LAK on r2SCAN geometries run on amorphous In-Ga-Zn-O (In:Ga:Zn = 1:2:1), O atom (bonded to 2 In and 2 Ga at 1.88 to 2.59 Å), sample 8, generated by quenching, no defect introduced (remark: such values missed their lab check; a learned potential made the glass; the sign means little, as η is near 1) finished: C_Q(¹⁷O) = -3.14 MHz